Simulation summary

Crystal; Space group; Method; Remark; Result
Co₃Si; Fm3̄m, #225; DFT-r2SCAN; -; "largest atomic magnetic moment 1.81 μ_B; magnetic polarization J 1.18 T; unsigned degree of spin polarisation at E_F 53 %; energy change from FM to the most stable non-FM ordering 133 meV per magnetic atom"
BaMnSn; P4/nmm, #129; r2SCAN+rVV10; -; "largest atomic magnetic moment 4.28 μ_B; magnetic polarization J 0.00 T; unsigned degree of spin polarisation at E_F 0.0 %; energy change from FM to the most stable non-FM ordering -150.1 meV per magnetic atom"
YSc₂I₄Br₂; P3̄m1, #164; r2SCAN+rVV10; the magnetic order is undecided; "largest atomic magnetic moment 0.30 μ_B; magnetic polarization J 0.04 T; unsigned degree of spin polarisation at E_F 18 %; energy change from FM to the most stable non-FM ordering 0.0 meV per magnetic atom"
Y₃Ru₃GeAs₂; P6̄2m, #189; DFT-r2SCAN; the magnetic order is undecided; "largest atomic magnetic moment 0.07 μ_B; magnetic polarization J 0.01 T; unsigned degree of spin polarisation at E_F 16 %; energy change from FM to the most stable non-FM ordering 1.1 meV per magnetic atom"
Y₅C₃; R3̄m, #166; r2SCAN+rVV10; -; "largest atomic magnetic moment 0.07 μ_B; magnetic polarization J 0.09 T; unsigned degree of spin polarisation at E_F 50 %"
gadolinium dihydride; Fm3̄m, #225; DFT-r2SCAN; -; "largest atomic magnetic moment 6.93 μ_B; magnetic polarization J 0.00 T; unsigned degree of spin polarisation at E_F 0.0 %; energy change from FM to the most stable non-FM ordering -16 meV per magnetic atom"
UMoB₄; P6/mmm, #191; DFT-r2SCAN; -; "largest atomic magnetic moment 1.03 μ_B; magnetic polarization J 0.25 T; unsigned degree of spin polarisation at E_F 23 %; energy change from FM to the most stable non-FM ordering 9 meV per magnetic atom"
Li2NiUO4; Imm2; r2SCAN+U; -; "largest atomic magnetic moment 1.29 μ_B; magnetic polarization J 0.00 T; energy change from FM to the most stable non-FM ordering -27 meV per magnetic atom"
stannite Cu2MnSnSe4; I-42m; DFT-r2SCAN; -; "largest atomic magnetic moment 4.26 μ_B; magnetic polarization J 0.00 T; energy change from FM to the most stable non-FM ordering -13 meV per magnetic atom"
Ag₂MnCl₄; Cmmm, #65; r2SCAN+U+rVV10; the magnetic order is undecided; "largest atomic magnetic moment 4.51 μ_B; magnetic polarization J 0.00 T; energy change from FM to the most stable non-FM ordering 0.0 meV per magnetic atom"
LaPdSn; P6₃/mmc, #194; DFT-r2SCAN; -; "largest atomic magnetic moment 0.11 μ_B; magnetic polarization J 0.07 T; unsigned degree of spin polarisation at E_F 27 %; energy change from FM to the most stable non-FM ordering 4.7 meV per magnetic atom"
CrIrSe4; P2/m; DFT-r2SCAN; -; "largest atomic magnetic moment 2.61 μ_B; magnetic polarization J 0.17 T; unsigned degree of spin polarisation at E_F 26 %; energy change from FM to the most stable non-FM ordering 24 meV per magnetic atom"
BiTcO₄; Cmcm, #63; DFT-r2SCAN; -; "largest atomic magnetic moment 0.57 μ_B; magnetic polarization J 0.00 T; unsigned degree of spin polarisation at E_F 0.0 %; energy change from FM to the most stable non-FM ordering -25.1 meV per magnetic atom"
A15 trivanadium silicide; -; DFT-r2SCAN; the magnetic order is undecided; "largest atomic magnetic moment 0.18 μ_B; magnetic polarization J 0.17 T; unsigned degree of spin polarisation at E_F 32 %; energy change from FM to the most stable non-FM ordering 4 meV per magnetic atom"
Li₂CoO₃; Cmc2₁, #36; r2SCAN+U; -; "largest atomic magnetic moment 2.91 μ_B; magnetic polarization J 0.00 T; energy change from FM to the most stable non-FM ordering -196 meV per magnetic atom"
AlTi₃S₆; C2/m, #12; DFT-r2SCAN; -; "largest atomic magnetic moment 0.70 μ_B; magnetic polarization J 0.00 T; unsigned degree of spin polarisation at E_F 0.0 %; energy change from FM to the most stable non-FM ordering -15 meV per magnetic atom"
Cs₂LiCrCl₆; Fm3̄m, #225; r2SCAN+rVV10; -; "largest atomic magnetic moment 2.71 μ_B; magnetic polarization J 0.00 T; energy change from FM to the most stable non-FM ordering -2 meV per magnetic atom"
Sc₅B₆; P6̄m2, #187; DFT (LDA); -; "largest atomic magnetic moment 0.22 μ_B; magnetic polarization J 0.04 T; unsigned degree of spin polarisation at E_F 14 %; energy change from FM to the most stable non-FM ordering 0.0 meV per magnetic atom"
Ba₂YbPt₂; Immm, #71; DFT-r2SCAN; the magnetic order is undecided; "largest atomic magnetic moment 0.21 μ_B; magnetic polarization J 0.00 T; unsigned degree of spin polarisation at E_F 0.0 %; energy change from FM to the most stable non-FM ordering -1.9 meV per magnetic atom"
MnNiAs₂; P3̄m1, #164; DFT-PBE; -; "largest atomic magnetic moment 2.69 μ_B; magnetic polarization J 0.00 T; unsigned degree of spin polarisation at E_F 0.0 %; energy change from FM to the most stable non-FM ordering -33 meV per magnetic atom"
Na3YHg4; Im-3m; DFT-r2SCAN; the magnetic order is undecided; "largest atomic magnetic moment 0.25 μ_B; magnetic polarization J 0.00 T; unsigned degree of spin polarisation at E_F 0.0 %"
ScSn₃SbTe₃; Pm3̄m, #221; r2SCAN+rVV10; -; "largest atomic magnetic moment 0.31 μ_B; magnetic polarization J 0.02 T; unsigned degree of spin polarisation at E_F 28 %; energy change from FM to the most stable non-FM ordering 12 meV per magnetic atom"
La₃Ga; Pm3̄m, #221; DFT-r2SCAN; the magnetic order is undecided; "largest atomic magnetic moment 0.09 μ_B; magnetic polarization J 0.04 T; unsigned degree of spin polarisation at E_F 13 %; energy change from FM to the most stable non-FM ordering 1 meV per magnetic atom"
Sr₂NbO₄; I4/mmm, #139; r2SCAN+rVV10; -; "largest atomic magnetic moment 0.31 μ_B; magnetic polarization J 0.00 T; unsigned degree of spin polarisation at E_F 0.0 %; energy change from FM to the most stable non-FM ordering -8 meV per magnetic atom"